{"compound": "BaGdCo2O5", "space_group": "P4/mmm, tetragonal", "method": "DFT-r2SCAN", "energy of formation [eV per atom]": -2.32}
{"compound": "garnet-type Ca3Zn3Te2O12", "method": "r²SCANh", "energy of formation [eV per atom]": -2.11}